r2SCAN gives ScZrGa6 (P4/mmm) an interband ε2 (0.5 eV) of 117, an interband ε2 (0.75 eV) of 44, an interband ε2 (1 eV) of 26, an interband ε2 (1.25 eV) of 22, an interband ε2 (1.5 eV) of 22 and an interband ε2 (2 eV) of 28.
r2SCAN predicts that CaAuSb (P63mc) has an interband ε2 (0.5 eV) of 6.4, an interband ε2 (0.75 eV) of 5.8, an interband ε2 (1 eV) of 6.2, an interband ε2 (1.25 eV) of 6.5, an interband ε2 (1.5 eV) of 6.4 and an interband ε2 (2 eV) of 30.
r2SCAN predicts that Ba$_3$Pd$_4$Ag$_2$ (C2/m) has an interband ε2 (0.5 eV) of 45, an interband ε2 (0.75 eV) of 23, an interband ε2 (1 eV) of 16, an interband ε2 (1.25 eV) of 14, an interband ε2 (1.5 eV) of 15 and an interband ε2 (2 eV) of 12.
r2SCAN predicts that CaNi$_2$Ge (Pmmn) has an interband ε2 (0.5 eV) of 11, an interband ε2 (0.75 eV) of 19, an interband ε2 (1 eV) of 27, an interband ε2 (1.25 eV) of 25, an interband ε2 (1.5 eV) of 18 and an interband ε2 (2 eV) of 15.
r2SCAN gives Zr$_2$NiAs$_2$ (P6$_3$/mmc) an interband ε2 (3 eV) of 15 and an interband ε2 (5 eV) of 11.
r2SCAN predicts that Sc$_4$Ir$_3$Pd (P4/mmm) has an interband ε2 (3 eV) of 8.0 and an interband ε2 (5 eV) of 17.
r2SCAN predicts that TiVPd (P4/nmm) has an interband ε2 (3 eV) of 21 and an interband ε2 (5 eV) of 11.
r2SCAN gives CuIn$_3$Sn (C2/m) an interband ε2 (0.5 eV) of 174, an interband ε2 (0.75 eV) of 97, an interband ε2 (1 eV) of 68, an interband ε2 (1.25 eV) of 54, an interband ε2 (1.5 eV) of 42 and an interband ε2 (2 eV) of 22.
r2SCAN+rVV10 gives Ba$_2$Ag$_4$SnBi$_3$ (P$\bar{4}$m2) an interband ε2 (3 eV) of 14 and an interband ε2 (5 eV) of 6.1.
r2SCAN gives BaHf$_2$N$_3$ (Immm) an interband ε2 (3 eV) of 3.3 and an interband ε2 (5 eV) of 6.4.
r2SCAN gives NaSnS$_2$ (R$\bar{3}$m) an interband ε2 (3 eV) of 6.0 and an interband ε2 (5 eV) of 14.
r2SCAN gives SrMg$_4$In$_8$ (I4/mmm) an interband ε2 (0.5 eV) of 141, an interband ε2 (0.75 eV) of 78, an interband ε2 (1 eV) of 48, an interband ε2 (1.25 eV) of 38, an interband ε2 (1.5 eV) of 31 and an interband ε2 (2 eV) of 26.
r2SCAN gives YbGa$_2$ (P6/mmm) an interband ε2 (0.5 eV) of 91, an interband ε2 (0.75 eV) of 46, an interband ε2 (1 eV) of 21, an interband ε2 (1.25 eV) of 14, an interband ε2 (1.5 eV) of 10 and an interband ε2 (2 eV) of 15.
r2SCAN+rVV10 gives InGaBi (P2$_1$/m) an interband ε2 (0.5 eV) of 116, an interband ε2 (0.75 eV) of 93, an interband ε2 (1 eV) of 87, an interband ε2 (1.25 eV) of 61, an interband ε2 (1.5 eV) of 47 and an interband ε2 (2 eV) of 28.
r2SCAN gives Ta$_6$VAl (Pm$\bar{3}$) an interband ε2 (3 eV) of 16 and an interband ε2 (5 eV) of 11.
r2SCAN predicts that Y$_2$MgIr$_4$Ga$_3$ (P$\bar{4}$m2) has an interband ε2 (3 eV) of 17 and an interband ε2 (5 eV) of 6.6.
r2SCAN predicts that Ta$_4$W$_3$Cr (P4/mmm) has an interband ε2 (0.5 eV) of 54, an interband ε2 (0.75 eV) of 26, an interband ε2 (1 eV) of 25, an interband ε2 (1.25 eV) of 26, an interband ε2 (1.5 eV) of 19 and an interband ε2 (2 eV) of 16.
r2SCAN gives AuSc$_3$N$_2$ (P6$_3$/mmc) an interband ε2 (0.5 eV) of 36, an interband ε2 (0.75 eV) of 28, an interband ε2 (1 eV) of 25, an interband ε2 (1.25 eV) of 20, an interband ε2 (1.5 eV) of 16 and an interband ε2 (2 eV) of 9.5.
r2SCAN gives La$_{12}$Ni$_6$Sn (Im$\bar{3}$) an interband ε2 (0.5 eV) of 74, an interband ε2 (0.75 eV) of 56, an interband ε2 (1 eV) of 47, an interband ε2 (1.25 eV) of 35, an interband ε2 (1.5 eV) of 25 and an interband ε2 (2 eV) of 17.
r2SCAN gives La3Ni2Rh2Ge4 (Immm) an interband ε2 (3 eV) of 11 and an interband ε2 (5 eV) of 8.9.
r2SCAN predicts that PaOsSn (P$\bar{6}$2m) has an interband ε2 (3 eV) of 22 and an interband ε2 (5 eV) of 13.
r2SCAN predicts that TiNbCu$_2$Si$_4$ (P4mm) has an interband ε2 (0.5 eV) of 27, an interband ε2 (0.75 eV) of 29, an interband ε2 (1 eV) of 25, an interband ε2 (1.25 eV) of 27, an interband ε2 (1.5 eV) of 27 and an interband ε2 (2 eV) of 27.
r2SCAN gives Sc$_3$Bi (I4/mmm) an interband ε2 (0.5 eV) of 44, an interband ε2 (0.75 eV) of 39, an interband ε2 (1 eV) of 26, an interband ε2 (1.25 eV) of 19, an interband ε2 (1.5 eV) of 17 and an interband ε2 (2 eV) of 17.
r2SCAN+rVV10 gives MgTi$_3$S$_6$ (P$\bar{3}$m1) an interband ε2 (0.5 eV) of 14, an interband ε2 (0.75 eV) of 10, an interband ε2 (1 eV) of 6.5, an interband ε2 (1.25 eV) of 4.4, an interband ε2 (1.5 eV) of 3.7 and an interband ε2 (2 eV) of 5.8.
r2SCAN predicts that YIr2CuB (P4/mmm) has an interband ε2 (0.5 eV) of 11, an interband ε2 (0.75 eV) of 8.4, an interband ε2 (1 eV) of 7.0, an interband ε2 (1.25 eV) of 12, an interband ε2 (1.5 eV) of 21 and an interband ε2 (2 eV) of 20.
r2SCAN gives SrAg$_2$Sn$_2$ (I4/mmm) an interband ε2 (3 eV) of 8.2 and an interband ε2 (5 eV) of 4.5.
r2SCAN predicts that WRh2Pt (Ama2) has an interband ε2 (3 eV) of 39 and an interband ε2 (5 eV) of 9.7.
r2SCAN gives CeCoGa (C2/m) an interband ε2 (0.5 eV) of 33, an interband ε2 (0.75 eV) of 33, an interband ε2 (1 eV) of 33, an interband ε2 (1.25 eV) of 29, an interband ε2 (1.5 eV) of 24 and an interband ε2 (2 eV) of 20.
r2SCAN gives Ba$_3$Ca$_4$Au$_4$ (Immm) an interband ε2 (0.5 eV) of 62, an interband ε2 (0.75 eV) of 44, an interband ε2 (1 eV) of 29, an interband ε2 (1.25 eV) of 23, an interband ε2 (1.5 eV) of 17 and an interband ε2 (2 eV) of 8.2.
r2SCAN predicts that ZrNiCuAl (P6$_3$mc) has an interband ε2 (3 eV) of 16 and an interband ε2 (5 eV) of 9.7.
r2SCAN gives Ti$_5$S$_4$ (I4/m) an interband ε2 (3 eV) of 7.7 and an interband ε2 (5 eV) of 4.9.
r2SCAN predicts that Ta$_2$Pd$_3$Pt$_4$ (C2/m) has an interband ε2 (3 eV) of 25 and an interband ε2 (5 eV) of 9.3.